DFT results

| Formula | Symmetry | Case | Theory | Remark | Result |
|---|---|---|---|---|---|
| cubic Tb3Fe6In2 | Im-3m | - | GGA-PBE | - | V/N 18.1 Å³ per atom |
| monoclinic Zr4CoPt3Si4 | Pm | - | GGA-PBE | - | formation energy -1.09 eV atom⁻¹ |
| tetragonal Ti3TaNb4Ru8 | P4mm | under an applied pressure of 4 GPa | r2SCAN meta-GGA | - | V/N 15.0 Å³ per atom |
| BiSBr | - | nanosheet | MS2 | - | calculated smallest valence-to-conduction band gap at the same k-point 1.981 eV |
| orthorhombic PtIr2Al6 | Pmmm | biaxially strained by +1% in the (001) plane | GGA-PBE | - | calculated E_gap 0.00 eV |
| Rb2PbSeSO6 | R-3m | - | SevenNet-0 (machine-learned potential) | - | lowest optical-branch frequency at the BZ center (negative for an imaginary mode) 25.81 1/cm |
| Hf2PtCu | P4/mmm | - | GGA-PBE | - | calculated E_gap 0.00 eV |
| tetragonal ZnHgS2 | P-4m2 | +1.5% strain applied along the [100] axis | Stillinger-Weber (force field) | without LO-TO splitting | highest-frequency Γ mode without LO–TO splitting 439 1/cm |
| rhombohedral InAlAsSb | R3m | biaxially strained by -3.6% in the (0001) plane | PET-OMAD-S (machine-learned potential) | without LO-TO splitting | highest-frequency Γ mode without LO–TO splitting 351 1/cm |
| trigonal HfZrTi2S8 | P3m1 | - | HSEsol | doubtful: the step to a band edge, which was taken from another method's bands, may not hold here | calculated smallest valence-to-conduction band gap at the same k-point 0.998 eV |
| MoReC2Se2 | P2/m | on the lattice of MoCrC2Se2 | r2SCAN meta-GGA | - | average DOS within approximately ±0.2 eV of the Fermi level 0.310 states/eV per atom |
| trigonal Ga3N2P | P3m1 | biaxially strained by -1% in the (0001) plane | GGA-PBE | - | V/N 14.6 Å³ per atom |
| tetragonal RbTi2CP | P4mm | - | GGA-PBE | doubtful: it includes the strain energy of another functional's geometry | formation energy -0.44 eV atom⁻¹ |
| orthorhombic Sn3VS8 | Pmm2 | - | GGA-PBEsol | doubtful: it includes the strain energy of another functional's geometry | formation energy -0.27 eV atom⁻¹ |
| hexagonal Cd3Al2Sn3C2 | P-6m2 | under an applied pressure of 3 GPa | GGA-PBEsol | - | V/N 20.1 Å³ per atom |
| trigonal MgZn4O5 | P3m1 | P3m1 ordering, 20% unlike pairs | r2SCAN meta-GGA | - | lattice parameter a 3.250 Å; cell length c 25.95 Å; theoretical density 5.119 g/cm3; mean nearest-neighbour (NN) spacing 1.973 Å |
| monoclinic TaNbP2 | C2 | C2 atomic arrangement | TPSS | - | calculated E_gap 0.00 eV |
| orthorhombic NbTi3C4 | Pmmm | biaxially strained by -2.4% in the (001) plane | AM05 | doubtful: the k-mesh, or the interpolation on it, may be too coarse | average DOS within approximately ±0.2 eV of the Fermi level 0.244 states/eV per atom |
| triclinic Ag4TeO5 | P-1 | - | GGA-PBEsol | - | lattice parameter a 6.020 Å; b lattice parameter 6.247 Å; cell length c 8.438 Å; theoretical density 7.668 g/cm3; mean nearest-neighbour (NN) spacing 2.058 Å; shortest bond length from Ag to its first coordination sphere 2.076 Å |
| TlAlCO | P63mc | - | GGA-PBE | - | calculated E_gap 0.00 eV |
| monoclinic Mn2SSe | C2/m | - | GGA-PBEsol | - | formation energy -0.40 eV atom⁻¹ |
| tetragonal PtNiCu6 | P4/mmm | biaxially strained by +4.5% in the (001) plane | GGA-PBE | - | V/N 12.5 Å³ per atom |
| rhombohedral PbSi5N8 | R-3m | biaxially strained by +1.5% in the (0001) plane | GGA-PBE | - | calculated smallest valence-to-conduction band gap at the same k-point 1.058 eV |
| Janus SnSSe | P3m1 | +2.4% biaxial strain in (0001), no Poisson relaxation | PBE+D3(BJ) | without LO-TO splitting | highest-frequency Γ mode without LO–TO splitting 290 1/cm |